{"formula": "Ir1 O12 Yb6", "sg": "R-3", "xc": "r2SCAN", "mean Bader basin volume (Yb) [Å³]": 12.1, "mean Bader basin volume (Ir) [Å³]": 11.0, "mean Bader basin volume (O) [Å³]": 13.3}